{"formula": "PdGeSe4", "sg": "P2/m", "xc": "r²SCAN+rVV10", "dNN(Pd–Se) [Å]": 2.50, "dNN(Ge–Se) [Å]": 2.51}
{"formula": "Cs2CrTe3O12", "sg": "R-3m", "xc": "r2SCAN", "m* of holes parallel to the (001) plane [m₀]": 5.3, "hole mass parallel to the c-axis [m₀]": 3.9}
{"formula": "La3Ni2Pd2Ge4", "sg": "Immm", "xc": "r2SCAN", "atomic volume [Å^3/atom]": 20.3}
{"formula": "Ca2MnH6", "sg": "Fm-3m", "xc": "r2SCAN", "avg. Bader vol. (Ca) [Å^3]": 12.9, "avg. Bader vol. (Mn) [Å^3]": 11.3, "avg. Bader vol. (H) [Å^3]": 8.6}
{"formula": "Ba6ThO8", "sg": "Fm-3m", "xc": "r2SCAN", "m*_DOS (electrons) [m₀]": 1.7, "effective density of states for electrons at T = 300 K [cm^-3]": 5.4e+19, "energy separation to the next conduction band [eV]": 0.00, "effective mass (holes) [m₀]": 1.8, "effective hole mass for density of states calculations [m₀]": 4.2, "Nv at 300 K [cm^-3]": 2.2e+20}
{"formula": "Ti6Co5Ga", "sg": "Immm", "xc": "r2SCAN", "atomic volume [Å^3/atom]": 13.8}
{"formula": "Li6USe6", "sg": "R-3m", "xc": "r²SCAN+rVV10", "atomic volume [Å^3/atom]": 24.9}
{"formula": "Y5PTe5", "sg": "C2/m", "xc": "r²SCAN+rVV10", "partial DOS of Y 4d states at EF per eV and Y atom": 0.66, "partial DOS of P 3p states at EF per eV and P atom": 0.053, "partial DOS of Te 5s states at EF per eV and Te atom": 0.002, "partial DOS of Te 5p states at EF per eV and Te atom": 0.069}
{"formula": "MoPt5Zn4", "sg": "P4/mmm", "xc": "r2SCAN", "ε′(633 nm)": -9.2, "Im(ε) at 633 nm": 21}
{"formula": "La2Ni3Al5", "sg": "Cmc2_1", "xc": "r2SCAN", "occupation n_3p per Al atom": 2.1, "normalized first moment of the occupied Al 3p projected density of states about EF [eV]": -2.91}
{"formula": "C15H17NO5S2", "sg": "P2_1", "xc": "r²SCAN+rVV10", "m*_DOS (electrons) [m₀]": 12, "effective density of states for electrons at T = 300 K [cm^-3]": 1e+21, "energy separation to the next conduction band [eV]": 0.00, "effective mass (holes) [m₀]": 49, "effective hole mass for density of states calculations [m₀]": 14, "Nv at 300 K [cm^-3]": 1.3e+21}
{"formula": "CaAl4S7", "sg": "Pmn2_1", "xc": "r²SCAN shifted to the HSE06 gap", "RI at 589 nm (along a)": 2.19, "index of refraction along b at a wavelength of 589 nm": 2.18, "nc(589 nm)": 2.19}